With GGA-PBEsol, we obtain for Al1 O6 Pb1 Sr1 Ta1 (space group No. 216) a mean electronic relative permittivity of 5.486, a mean lattice thermal conductivity at 300 K of 3.929 W/(m K), a mean lattice thermal conductivity at 300 K with a single isotope of each element of 3.933 W/(m K), a long-wavelength refractive index (mean over directions) of 2.342 and a birefringence (extraordinary less ordinary index) of 0.000.
With r2SCAN meta-GGA, we obtain for Cl6 Fr2 In1 Tl3 (space group No. 38) a mean electronic relative permittivity of 3.341 and a long-wavelength refractive index (mean over directions) of 1.828.
Calculations on Cd2 Mg1 Se6 Zn3 (space group No. 156) with r2SCAN+D3(BJ)-ATM yield a mean electronic relative permittivity of 6.081 and a long-wavelength refractive index (mean over directions) of 2.466.
With r2SCAN+D4, we obtain for Au2 Bi1 Cs1 K3 Sb1 (space group No. 6) (remark: doubtful) a mean electronic relative permittivity of 7.188 and a long-wavelength refractive index (mean over directions) of 2.681.
Calculations on BiInO3 (space group Pnma) with r2SCAN+D4 yield a mean electronic relative permittivity of 5.698 and a long-wavelength refractive index (mean over directions) of 2.387.
With SOGGA, we obtain for As2 Ba4 Br1 H1 (space group No. 166) (+1.5% (0001) biaxial strain) (remark: doubtful) a mean electronic relative permittivity of 6.859 and a long-wavelength refractive index (mean over directions) of 2.619.
With r2SCAN+D3(BJ), we obtain for Mg2ZnCdS4 (space group I-4) a mean electronic relative permittivity of 4.515, a long-wavelength refractive index (mean over directions) of 2.125 and a birefringence (extraordinary less ordinary index) of 0.010.
With GGA-PBEsol, we obtain for Br2 I1 K1 (space group No. 194) a mean electronic relative permittivity of 3.041, a long-wavelength refractive index (mean over directions) of 1.744 and a birefringence (extraordinary less ordinary index) of 0.682.
With GGA-PBEsol, we obtain for La4Se3O4 (space group Amm2) (-2.4% biaxial strain in the (010) plane, other dimensions held) (remark: doubtful: the k-mesh, or the interpolation on it, may be too coarse) a mean electronic relative permittivity of 11.93.
With r2SCAN+D3(BJ)-ATM, we obtain for Hf1 O7 Si2 Sn1 (space group No. 5) a mean electronic relative permittivity of 3.830 and a long-wavelength refractive index (mean over directions) of 1.957.
With r2SCAN+D3(BJ), we obtain for Ge1 N4 O2 Si3 (space group No. 1) a mean electronic relative permittivity of 3.344 and a long-wavelength refractive index (mean over directions) of 1.829.
With GGA-PBEsol, we obtain for HfZr2SiC4 (space group P3m1) (+1.5% biaxial strain in the (11-20) plane, other dimensions held) (remark: doubtful) a mean electronic relative permittivity of 15.18 and a long-wavelength refractive index (mean over directions) of 3.895.